{"formula": "hcp Ru", "sg": "#194", "case": "shear strain of +2.25% between the [1-100] and [0001] directions", "xc": "PBEsol+DMFT", "maximum long-time d-shell magnetic moment in the paramagnetic phase [μB]": 0.085, "highest instantaneous on-site magnetic moment of the d electrons [μB]": 1.585, "quasiparticle mass enhancement": 1.182}
{"formula": "TiRe2S4Se2", "sg": "#156", "xc": "PBEsol+DMFT", "maximum long-time d-shell magnetic moment in the paramagnetic phase [μB]": 0.063, "highest instantaneous on-site magnetic moment of the d electrons [μB]": 1.496, "quasiparticle mass enhancement": 1.023}
{"formula": "CaMg2CrSe4", "sg": "#69", "xc": "PBEsol+DMFT", "remark": "not the ground state", "maximum long-time d-shell magnetic moment in the paramagnetic phase [μB]": 4.060, "highest instantaneous on-site magnetic moment of the d electrons [μB]": 4.155}
{"formula": "fct CoPt", "xc": "PBEsol+DMFT", "maximum long-time d-shell magnetic moment in the paramagnetic phase [μB]": 1.225, "highest instantaneous on-site magnetic moment of the d electrons [μB]": 1.782, "quasiparticle mass enhancement": 2.753}